Task: estimate the HSE06 result for BiSb3S6 (P2_1/m, no. 11).
Answer: calculated minimum direct energy gap 1.82 eV